DFT results

formula, system, theory, remark, absolute IR intensity A per cell (E-field perpendicular to the surface) [km/mol]
Si(001)-(2×1) slab with the remaining surface sites passivated by hydrogen, "band of the umbrella of GeH3 bonded to Ge (2 modes per cell) at the reacting site after the step Ge2H6(g) → GeH3* + GeH3* (at the two atoms of one dimer (bare Ge and bare Ge)), A_cell = 2.4 nm²", rev-vdW-DF2, not checked against measurements; the product may have lower forms, 170
"hydroxylated α-cristobalite SiO2(101) (single silanols, 4.9 OH/nm²)", "band of the bend of CH bonded to two C and Hf (mixed with the C-C stretch of CH bonded to two C and Hf; the 4th highest in wavenumber of 6 such; 2 modes per cell) at the reacting site after the step O-H* + HfCp(NMe2)3 → O-Hf(C5H5)(NMe2)2* + HNMe2, A_cell = 1.6 nm²", r2SCAN+rVV10, not checked against measurements; the product may have lower forms, 1.1